crystal, system, functional, magnetic moment within the Cu's atomic spheres (at 10.49 fs) [μB], magnetic moment within the Cu's atomic spheres (at 22.53 fs) [μB], magnetic moment within the Cu's atomic spheres (at 35.57 fs) [μB], magnetic moment within the Cu's atomic spheres (at 47.34 fs) [μB], magnetic moment within the Cu's atomic spheres (at 62.7 fs) [μB], magnetic moment within the Cu's atomic spheres (at 79.8 fs) [μB]
clean Cu(111) surface after addition of 13.7 O/nm², "recoil ejection of Cu from the surface, Cu kicked along the outward surface normal with 7.974 eV, bonded by 4 Cu-Cu and 2 Cu-O bonds, 0.93 Å beneath the topmost atom, 0.66 nm² supercell, T = 0 K, single trajectory", r2SCAN molecular dynamics, 0.00, 0.00, 0.00, 0.00, 0.00, 0.07